Simulation summary

Task: estimate the r2SCAN result for orthorhombic Ti3FeC [Cmcm].
Answer: ΔEf -0.40 eV/atom